Calculated properties

Crystal & Space group & Case & Method & Surface energy [J/m²] \\
\hline
orthorhombic Hf₃GeSi₅(110) slab & Cmcm & - & DFT-PBEsol & 1.68 \\
hexagonal AgCoO₂(10-10) slab & P6₃/mmc & non-spin-polarized & r²SCAN+U+rVV10 & 1.60 \\
Ag16PbMg7Ge8Se32 & P-4 & (101) surface & DFT-r2SCAN & 0.39 \\
tetragonal Cs₂AuH₂(105) slab & I4/mmm & - & r²SCAN+rVV10 & 0.18 \\